Calculated properties

AlIn2GaO6 in R3, no. 146; PBEsol+D3(BJ) (remark: doubtful: it includes the strain energy of another functional's geometry); energy of mixing from AlIn3O6 and AlGa3O6 in the R3 structure: 1.772 meV/atom